{"formula": "CdSb2O6", "sg": "No. 162", "xc": "a search for surface states (r2SCAN)", "calculated in-gap extent of unoccupied surface states below the bulk CBM [eV]": 0.00, "calculated intrusion of filled surface bands into the bulk gap [eV]": 0.22, "calculated energy range of the band gap covered by surface states [eV]": 0.22}
{"formula": "Ga7AlAs8", "sg": "F-43m", "xc": "a search for surface states (r2SCAN+rVV10)", "calculated in-gap extent of unoccupied surface states below the bulk CBM [eV]": 0.00, "calculated intrusion of filled surface bands into the bulk gap [eV]": 0.00, "calculated energy range of the band gap covered by surface states [eV]": 0.00}
{"formula": "Ba2SiTe4", "sg": "No. 11", "xc": "a search for surface states (r2SCAN+rVV10)", "remark": "may differ on a face or cut of like energy", "calculated in-gap extent of unoccupied surface states below the bulk CBM [eV]": 0.00, "calculated intrusion of filled surface bands into the bulk gap [eV]": 0.00, "calculated energy range of the band gap covered by surface states [eV]": 0.00}